Computed values

| compound | symmetry | system | theory | volume [A^3/atom] |
|---|---|---|---|---|
| orthorhombic RuSbAs | Pmn21 | -2% biaxial strain parallel to (010) | PBE | 18.9 |